- 3C-SiC, C vacancy (VC), μ_tot(q = +2) = 0 μB, μ_tot(q = +1) = 1 μB: HISS + one-dimensional multiphonon theory with HSE06 coupling (remark: the carrier changes its orbital on the way; from an extrapolated curve; other routes probably dominate; such values missed their lab check badly, and real capture can be far faster) direct multiphonon capture cross-section at 300 K (electron capture at charge +2) 2.2e-18 cm²
- N absorbed interstitially just beneath the CoSi(100) surface with Co/Si termination, N coverage of 1.3 atoms/nm², most favorable site at most 2.15 Å beneath the surface: RPBE on rescaled rev-vdW-DF2 geometries (remark: the same calculation in rev-vdW-DF2 missed its lab check on pure metals; the clean slab may be magnetic) absorption energy (N taken from gaseous NH3 minus 3/2 H2, negative if exothermic) 2.87 eV
- gas-phase protolysis Ti(N(CH3)2)3Cp + CH3OH → Ti(N(CH3)2)3(CH3O) + CpH: PBE0-D3(BJ)//ωB97X-D3(BJ) (remark: the same calculation in ωB97M-V missed its lab check on transition metals' reaction enthalpies) reaction enthalpy at 298 K -6.9 kJ/mol
- polar orthorhombic HfO2 (Pca2_1, No. 29), complex of substitutional C on the O site and substitutional N on the O site (CO–NO), charge 0, spin 1/2, on the O site with 4 Hf at a mean 2.18 Å and the O site with 4 Hf at a mean 2.18 Å, about C1 symmetry, nucleus: C with 1 N at 1.45 Å and 4 Hf at 2.18 to 2.57 Å, part of the defect and with the most spin: HSE (remark: the electron may be partly the host's own) principal ¹³C hyperfine value (smallest in size) -6.90 MHz, principal ¹³C hyperfine value (middle in size) -9.12 MHz, principal ¹³C hyperfine value (largest in size) 146 MHz, core-polarization part of the isotropic ¹³C hyperfine coupling -59.1 MHz
- Mn substituting for Al at the Σ5 (210)[001] symmetric tilt grain boundary in RuAl with the CsCl structure, 1.19 nm² per solute atom: r²SCAN (remark: not checked against measurements; the host has moments that may be an artifact) Rice-Wang change in the work of separation per solute atom (negative if embrittling) (solute at its most stable site on either fracture surface) 0.00 eV, change in the work of separation per area (solute at its most stable site on either fracture surface) 0.00 J/m², free-surface segregation energy from a substitutional site in bulk RuAl (negative if bound) (solute at its most stable site on either fracture surface) -0.07 eV
- polar-face SiO2/4H-SiC interface model 4, C atom (bonded to 1 N at 1.43 Å and 3 C at 1.64 to 1.69 Å; bonded to the added N; 0.9 Å into the 4H-SiC from the interface at the Si face (0001) of 4H-SiC) at a regular C-C bond with added NH (charge 0; 0.1 Å into the 4H-SiC from the interface at the Si face (0001) of 4H-SiC) in a stack: PBEsol ΔSCF on HSE06 geometries (remark: atoms' shifts narrowly missed their lab check; one small model of the interface; a bond of the stack has broken; the named bond stays whole, and another breaks) core-level C 1s binding-energy shift (relative to the mean line inside the 4H-SiC without the defect) 3.44 eV, initial-state part of the C 1s shift (relative to the mean line inside the 4H-SiC without the defect) 3.09 eV, final-state (screening) part of the C 1s shift (relative to the mean line inside the 4H-SiC without the defect) 0.35 eV
- transition state of the gas-phase reaction CoCp2 + Si(OCH3)(OSiH3)3 → Co(CH3O)Cp + Si(OSiH3)3(cyclo[CHCHCHCHCH]), doublet path, step 1 of 2; second reactant: a molecular model of a methoxy group; surface modeled: silica: ωB97X-D3(BJ) (remark: another of the model's groups binds in the highest saddle, which may lie too low; spin-contaminated) Co-C distance (bond that the reaction breaks) 2.17 Å, Co-C Mayer bond order (bond that the reaction breaks) 1.05, Si-O distance (bond that the reaction breaks) 1.79 Å, Si-O Mayer bond order (bond that the reaction breaks) 0.70, Co-O distance (bond that the reaction forms) 1.92 Å, Co-O Mayer bond order (bond that the reaction forms) 0.44
- NiSi2 (Fm-3m), interstitial O, most stable site, O next to 2 Si and 1 Ni, O taken from O2 gas: RPBE on rescaled r²SCAN geometries (remark: not checked against measurements) solution energy (without zero-point energy) -0.66 eV, solution energy (with zero-point energy from r2SCAN) -0.61 eV
- reaction Ir(cod)(Cp)* → Ir(Cp)* + cod* on Ir(211) precovered with 7.7 O per nm², 1.82 nm² cell, cod: 1,5-cyclooctadiene: RPBE//rev-vdW-DF2 activation barrier from the adsorbed reactant 1.86 eV
- AlI3 adsorbed on the CO-precovered (8.5 nm⁻²), Al/Ni-terminated NiAl(110) surface, 0.94 nm² surface supercell: optB88-vdW//rev-vdW-DF2 (remark: the same calculation in rev-vdW-DF2 missed its lab check on clean surfaces) adsorption energy (negative if bound) -0.74 eV
- LiF(100) slab, ligand transfer F* + AlCl(CH3)2 → Cl* + AlF(CH3)2, which hands Cl to a top Li atom (originally bonded to 5 F), surface unit cell of 1.18 nm²: ωB97M-V//r²SCAN+rVV10 (remark: not checked against measurements) adsorption energy before reaction (negative if bound) -1.38 eV, reaction energy (from the separated reactants to the separated products) 0.04 eV
- hexagonal La2O3, complex of substitutional Zr on the La site and an O self-interstitial (Zr_La–O_i), charge 0, spin 1/2, about Cs symmetry, nucleus: La with 7 O at 2.28 to 2.78 Å, 5.51 Å from the atom with the most spin: HSE (remark: this charge is never the stable one) net spin on the atom (in its Voronoi cell) 0.001 electrons
- a-GaZnO (Ga:Zn = 1:2), O atom (bonded to 1 Ga and 3 Zn; to 1 Ga and 2 Zn without the defect; 3.88 Å from the defect) at interstitial H (charge -1; as H on metal; nearest metals Ga at 1.6 Å, Zn at 1.7 Å, Zn at 2.8 Å, Ga at 3.1 Å and Zn at 3.4 Å): LAK on r²SCAN geometries (remark: such values missed their lab check; a learned potential made the glass; usually not the lowest form at this charge; includes a lasting rearrangement of the glass) quadrupole coupling C_Q of ¹⁷O -3.59 MHz
- antipolar o-HfO2 (Pbca) with 12.5% Al cation substitution compensated by 3.12% vacancies on the O sublattice, coherent with the (111) plane of the polar phase at +2% biaxial strain, in its own most stable orientation, one SQS supercell (Hf28Al4O62): DFT-LDA (remark: not checked against measurements; the monoclinic phase is strongly distorted) energy relative to the monoclinic film -0.3 meV per formula unit
- interstitial Ir in amorphous Na2Si2O5, total charge +2, sample mean over the set of cells: HSE06 on r²SCAN geometries (remark: not checked against measurements; a learned potential made the glass; a lower path may be missing) barrier to migrate 10 Å from its lowest site 3.29 eV
- wurtzite GaN (P63mc), Si on Ga's site next to interstitial N, charge +1, Cs symmetry, local vibrational mode: the 3rd highest of 11, mainly a stretch of N-Si: r²SCAN share of the mode's kinetic energy (on an N 1.76 Å from the defect's Si) 0.64, share of the mode's kinetic energy (on the defect's Si) 0.24, angle of the motion from the c axis (for the defect's Si) 71 degrees
- a-GaZnO (Ga:Zn = 2:1), O atom (neighbours Ga at 1.85 Å (which has 4 O), Ga at 1.87 Å (4 O), Ga at 1.97 Å (5 O)) (the lower in binding energy of 2 such), pristine, quenched model 3, 1 eV broadening, energies calibrated against the measured ZnO peak: r²SCAN with a full core hole (remark: such values missed their lab check; a learned potential made the glass) onset of the O K-edge absorption (where the cross-section reaches 0.25 Mb) 532.93 eV, centroid of the O K-edge absorption (over 528 to 548 eV) 538.83 eV, peak energy of the O K-edge absorption (1st of 2 peaks) 534.8 eV, peak energy of the O K-edge absorption (2nd of 2 peaks) 537.2 eV
- O-precovered W(110) (θ_O = 0.5 ML, 2×1, threefold hollows) after F adsorption to a coverage of 21.2 nm⁻², removal of one surface atom as WO2F2(g), surface unit cell of 1.13 nm²: rev-vdW-DF2//r²SCAN+rVV10 (remark: not checked against measurements; a rebuilt layer, which a real surface needn't reach; an upper bound) removal energy (at the easiest site found, with any ligands taken from the surface) 2.41 eV
- amorphous Si3N4 with 4.3 NH2 and 4.3 NH per nm², reaction NH2* + H2S → SH* + NH3 (surface group's replacement), 1.16 nm² surface cell: r²SCAN+rVV10 (remark: not checked against measurements; one patch of a glass that a learned potential made) adsorption energy before reaction (negative if bound) -0.54 eV, reaction energy (from the separated reactants to the separated products, at the best site found) -0.18 eV
- β-Ga2O3 (C2/m, No. 12), complex of substitutional F on the O site and substitutional Li on the Ga site (FO–LiGa), charge +2, spin 3/2, on the Ga site with 4 O at a mean 1.84 Å and the O site with 4 Ga at a mean 2.01 Å, about Cs symmetry, nucleus: Ga with 4 O at 1.82 to 1.89 Å, 3.55 Å from the atom with the most spin, mean of 2 alike: DD-PBE0 on HSE06 geometries (remark: the ground state is unsure) quadrupole coupling eQVzz/h of ⁶⁹Ga 25.7 MHz, net spin on the atom (in its Voronoi cell) -0.006 electrons
- gaseous Sn(C2H5)(CH3)3: ωB97X-D3(BJ) dipole moment 0.09 D
- amorphous indium gallium zinc oxide with an atomic ratio of In:Ga:Zn = 3:1:2, O atom (of a hydroxyl; neighbours Zn at 2.14 Å (which has 4 O), In at 2.22 Å (6 O), Zn at 2.23 Å (5 O); H at 0.965 Å; 0.97 Å from the defect) at interstitial H (charge -1; as a hydroxyl; nearest metals Ga at 2.6 Å, In at 2.7 Å, In at 2.7 Å, Zn at 2.8 Å and Zn at 2.8 Å): HSE06 ΔSCF on r²SCAN geometries (remark: a learned potential made the glass; metals trap two of the electrons, and in HSE06 such forms are almost never as stable as charge +1; includes a lasting rearrangement of the glass; without the cell's charged background, about 0.2 eV higher per unit of positive charge) core-level O 1s binding-energy shift (relative to its element's mean in the defect-free film) 1.23 eV
- monoclinic ZrO2, complex of substitutional Cl on the O site and substitutional Ge on the Zr site (ClO–GeZr), charge 0, spin 1/2, on the O site with 3 Zr at a mean 2.09 Å, about C1 symmetry, nucleus: Cl with 1 Ge at 2.43 Å, 2 Zr at 2.44 to 2.53 Å and 2 O at 2.71 to 2.72 Å, part of the defect, 2.43 Å from the atom with the most spin: r²SCAN on HSE06 geometries (remark: this charge is never the stable one) quadrupole coupling eQVzz/h of ³⁵Cl -12.2 MHz, net spin on the atom (in its Voronoi cell) 0.093 electrons
- the aqueous cleavage of the Ge-O bond of Ge(OH)3-OSiH3 (a cluster model of SiGe's oxide) by HF, 2 further explicit waters, etchant at 1 mol/L, associative path: ωB97M-V/C-PCM//B3LYP-D4 (remark: this method missed its lab check; the change with temperature is unreliable) log10 of the Eyring rate per bond in s⁻¹ (80 °C, 1 mol/L of etchant) 5.7
- amorphous SiCN:H dielectric whose H atomic fraction is 21% (represented by Si46N32C26H28), reaction Si-H + HBr → Si-Br + H2 of one molecule with one Si-H bond, one 1.5 Å bond sampled as typical, leaving H initially bonded to 1 Si, attacked Si lying 1.50 Å from its H neighbour and 1.82, 1.84 and 1.88 Å from its three C neighbours: r²SCAN on r²SCAN+rVV10 geometries (remark: the same calculation in r2SCAN+rVV10 missed its lab check on reaction energies; the glass is a bond-switching model; this glass's gap and easiest reactions may be those of defects) reaction energy (from the free gas and the empty glass, with the by-product removed to the gas, negative if favourable) -0.17 eV
- hafnium zirconium oxide (HfZrO4) (Pc, No. 7), complex of substitutional Al on the Zr site and substitutional F on the O site (AlZr–FO), polar orthorhombic phase, Hf and Zr in alternate (001) planes, charge -1, spin 1/2, on the O site with 1 Hf and 2 Zr at a mean 2.11 Å, about C1 symmetry, nucleus: Al with 5 O at 1.90 to 1.98 Å and 1 F at 1.93 Å, part of the defect, 3.95 Å from the atom with the most spin: HSE (remark: the isotropic part lacks core polarization) isotropic ²⁷Al hyperfine coupling a -0.56 MHz, axial ²⁷Al hyperfine coupling b (A∥ = a + 2b) -0.26 MHz
- three-coordinated Si defect (2 × Si, 1 × O neighbors) near the interface of Si(001) with Al2O3, 0.6 Å into the Si from interface 2, the lower (001) face of Si against Al2O3, total charge 0, reaction: Si-H → bare Si + H on a nearby anion: r²SCAN + transition-state theory with a kT/h prefactor (remark: one path at one site in one model; the same calculation in HSE06 missed its lab check) log10 of the zero-point-corrected forward rate per second (at 125 °C) -12.4, log10 of the zero-point-corrected forward rate per second (at 400 °C) -1.8
- bare AlN(10-10), ordered monolayer of the sulfonic acid C12H26O3S (R-SO3H → RSO3* + H*, R = dodecyl, H* on a surface anion), 4.32 molecules per nm², 2 per cell: r²SCAN+rVV10 on rev-vdW-DF2 geometries (remark: this kind of calculation missed its lab check; such changes were mostly too negative) change in work function on coating (the step in the vacuum level, with no band bending) -0.55 eV
- polar Pca2₁ phase of HfO2 with 6.25 cat.% Sn, (001)-oriented film at 0% epitaxial strain, biaxial, one Hf30Sn2O64 special quasirandom structure, uniform switching in which polar layers become spacers and vice versa: r²SCAN (remark: not checked against measurements) switching barrier 80.1 meV per formula unit, energy of the reversed state relative to the start, with the dopants left in place 0.0 meV per formula unit, spontaneous polarization (half the charge switched along c) 50.0 μC/cm²
- gaseous TiCl(OH), name: chloro(hydroxo)titanium: binary-encounter-Bethe (BEB) theory on G0W0 levels//ωB97X-D3(BJ) (remark: not checked against measurements) total electron-impact ionization cross section at 50 eV 9.31 Å², total electron-impact ionization cross section at 70 eV 9.80 Å², total electron-impact ionization cross section at 100 eV 9.58 Å², total electron-impact ionization cross section at 200 eV 7.72 Å², total electron-impact ionization cross section at 500 eV 4.61 Å², total electron-impact ionization cross section at 1000 eV 2.82 Å²
- H2O adsorbed on the Mo(110) surface precovered with 5.3 × 10^14 Cl atoms/cm², 1.12 nm² surface supercell: rev-vdW-DF2 (remark: this method missed its lab check on clean surfaces) adsorption energy (negative if bound) -0.60 eV, change in adsorption energy from the clean surface (positive if weaker) 0.08 eV
- (10-12) twin-boundary diffusion of the Ta vacancy in WC-type TaN: r²SCAN (remark: not checked against measurements; the defect probably lies lower away from the boundary) migration barrier (along [1-210]) 2.50 eV, migration barrier (along [10-1-1]) 3.44 eV, migration barrier in the easiest direction minus the bulk's 0.45 eV, migration barrier in the easiest direction minus the bulk's, plus the segregation energy -0.21 eV